Calculated properties

Within r2SCAN+rVV10, Gd-doped wurtzite AlN with Gd on 8.33% of cation sites ((0001) film, 0% biaxial strain, Al$_{44}$Gd$_{4}$N$_{48}$ SQS cell, homogeneous polarization switching via the h-BN-like structure) is found to have a P$_{sp}$ (half the switching charge along c) of 127.3 μC cm⁻², an average anion displacement during polarization switching, measured against the cations of 1.169 angstrom and a mean effective charge of an anion over its switching displacement of -2.98 e.
wurtzite Al0.75Sc0.25N with B on 8.33% of the cation sites ((0001) film at -2% biaxial strain, one quasi-random Al32Sc12B4N48 cell, uniform polarization reversal through the layered hexagonal structure) was studied in DFT-PBEsol, where its P$_{sp}$ (half the switching charge along c) equals 130.2 μC cm⁻².
Within r2SCAN+rVV10, wurtzite AlN with Zn on 2.08% of the cation sites and O on 2.08% of the anion sites (stress-free, one quasi-random Al47ZnN47O cell, uniform polarization reversal through the layered hexagonal structure) is found to have a P$_{sp}$ (half the switching charge along c) of 134.1 μC cm⁻², an average anion displacement during polarization switching, measured against the cations of 1.181 angstrom and a mean effective charge of an anion over its switching displacement of -2.95 e.
Within DFT (LDA), wurtzite GaN with Sc on 50% of the cation sites ((0001) film at +2% biaxial strain, one quasi-random Ga24Sc24N48 cell, uniform polarization reversal through the layered hexagonal structure) is found to have a P$_{sp}$ (half the switching charge along c) of 77.7 μC cm⁻².
Mg-doped wurtzite ZnO with Mg on 33.3% of cation sites ((0001) film, -3% biaxial strain, Zn$_{32}$Mg$_{16}$O$_{48}$ SQS cell, homogeneous polarization switching via the h-BN-like structure) was studied in DFT (LDA), where its P$_{sp}$ (half the switching charge along c) equals 98.6 μC cm⁻².
Within DFT-PBEsol, Y-doped wurtzite GaN with Y on 16.7% of cation sites ((0001) film, -3% biaxial strain, Ga$_{40}$Y$_{8}$N$_{48}$ SQS cell, homogeneous polarization switching via the h-BN-like structure) is found to have a P$_{sp}$ (half the switching charge along c) of 134.8 μC cm⁻².
wurtzite AlN ((0001) film at +1% biaxial strain, uniform polarization reversal through the layered hexagonal structure) was studied in DFT-PBEsol, where its P$_{sp}$ (half the switching charge along c) equals 128.9 μC cm⁻².
Within DFT-PBEsol, wurtzite AlN with Sc on 41.7% of the cation sites ((0001) film at +1% biaxial strain, one quasi-random Al28Sc20N48 cell, uniform polarization reversal through the layered hexagonal structure) is found to have a P$_{sp}$ (half the switching charge along c) of 87.4 μC cm⁻².
Within r2SCAN+rVV10, Sc-doped wurtzite AlN with Sc on 25% of cation sites ((0001) film, +1% biaxial strain, Al$_{36}$Sc$_{12}$N$_{48}$ SQS cell, homogeneous polarization switching via the h-BN-like structure) is found to have a P$_{sp}$ (half the switching charge along c) of 110.6 μC cm⁻², an average anion displacement during polarization switching, measured against the cations of 1.029 angstrom and a mean effective charge of an anion over its switching displacement of -3.04 e.
polar orthorhombic (Pca21) HfO2 ((101) film at +2% biaxial strain, uniform polarization reversal with the polar and spacer layers swapping roles) was studied in DFT-r2SCAN (remark: not checked against measurements), where its P$_{sp}$ (half the switching charge along c) equals 46.5 μC cm⁻².
Gd-doped wurtzite Ga$_{0.75}$Sc$_{0.25}$N with Gd on 2.08% of cation sites (cell relaxed to zero stress, single Ga$_{35}$Sc$_{12}$GdN$_{48}$ SQS, all units switched together via the layered hexagonal phase) was studied in DFT-PBEsol, where its P$_{sp}$ (half the switching charge along c) equals 120.0 μC cm⁻².
Y-doped wurtzite Al$_{0.75}$Sc$_{0.25}$N with Y on 16.7% of cation sites ((0001) film, +1% biaxial strain, Al$_{28}$Sc$_{12}$Y$_{8}$N$_{48}$ SQS cell, homogeneous polarization switching via the h-BN-like structure) was studied in DFT-PBEsol, where its P$_{sp}$ (half the switching charge along c) equals 89.9 μC cm⁻².
Within DFT-PBEsol, wurtzite AlN with O on 6.25% of the anion sites and compensating vacancies on 2.08% of the cation sites (stress-free, Al47N45O3 cell, uniform polarization reversal through the layered hexagonal structure) is found to have a P$_{sp}$ (half the switching charge along c) of 129.5 μC cm⁻².
Mg-doped wurtzite ZnO with Mg on 16.7% of cation sites ((0001) film, -2% biaxial strain, Zn$_{40}$Mg$_{8}$O$_{48}$ SQS cell, homogeneous polarization switching via the h-BN-like structure) was studied in DFT-r2SCAN, where its P$_{sp}$ (half the switching charge along c) equals 92.3 μC cm⁻².
Within DFT (LDA), wurtzite GaN with Y on 25% of the cation sites (stress-free, one quasi-random Ga36Y12N48 cell, uniform polarization reversal through the layered hexagonal structure) is found to have a P$_{sp}$ (half the switching charge along c) of 115.0 μC cm⁻².
Within r2SCAN+rVV10, wurtzite AlN with Zn on 12.5% of the cation sites and compensating vacancies on 4.17% of the N sites (cell relaxed to zero stress, single Al$_{42}$Zn$_{6}$N$_{46}$ SQS, all units switched together via the layered hexagonal phase) is found to have a P$_{sp}$ (half the switching charge along c) of 123.6 μC cm⁻², an average anion displacement during polarization switching, measured against the cations of 1.155 angstrom and a mean effective charge of an anion over its switching displacement of -2.97 e.